DFT results

crystal & symmetry & functional & remark & result \\
\hline
rhombohedral Mg2AuCu3 & R-3m & DFT-PBEsol & without LO-TO splitting & highest optical phonon frequency at Γ 302 cm^-1 \\
rhombohedral Zr3Mo2 & R-3m & DFT-r2SCAN & - & resistivity ρ at 300 K 54 μΩ-cm \\